Computed values

RPBE on rescaled rev-vdW-DF2 geometries predicts that a single Ta_Si defect 2.7 Å beneath the Si-terminated IrSi(011) surface (shortest axis b, longest axis c) (remark: the same calculation in rev-vdW-DF2 missed its lab check on pure metals; a whole plane shifted sideways, so it may depend on the slab's size) has a Ta-for-Si substitution energy vs. solid tantalum and silicon of 0.52 eV.
harmonic transition-state theory on r²SCAN+rVV10//rev-vdW-DF2 gives the dissociation step *CH$_{3}$NH → *CH$_{3}$ + *NH on the (111) facet of NiSi terminated by both Ni and Si (remark: the same calculation in rev-vdW-DF2 missed its lab check on barriers) a log10 of the forward rate constant in s⁻¹ at 200 °C of -8.9, a log10 of the forward rate constant in s⁻¹ at 300 °C of -5.1, a log10 of the forward rate constant in s⁻¹ at 400 °C of -2.5 and a base-10 logarithm of the per-site reverse rate constant in s⁻¹ at 300 °C and unit coverages of -14.7.
HSE06-D3(BJ)//r²SCAN+rVV10 gives the reaction Hf(CH3)2* + F* + Al(CH3)3(g) → Hf(CH3)3* + AlF(CH3)2(g) at a top Hf atom (originally bonded to 6 F) on HfF$_{4}$(100) surface (surface area of 1.52 nm² per cell) (remark: not checked against measurements) a ligand-uptake reaction energy of 0.94 eV.
transition-state theory on rev-vdW-DF2 on r²SCAN+rVV10 geometries predicts that one CH4 molecule in hydrogen-free a-SiOC containing 9 at.% carbon (Si$_{42}$C$_{10}$O$_{64}$ cell) (remark: not checked against measurements; the glass is a bond-switching model; may hold only below about 10^5 Pa; uncertain by an order of magnitude or more; a real film may be far more permeable) has a 5-cell median of log₁₀ permeability at 25 °C in the dilute limit, with permeability in mol·m/(m²·s·Pa) of -40.3.